TaVO5 (space group No. 11), (010) facet, film thickness 3.7 Å
functional: DFT-r2SCAN
⟨d_NN⟩: 1.749 Å
slab thickness between the outermost nuclei: 2.189 Å
smallest interatomic separation: 1.609 Å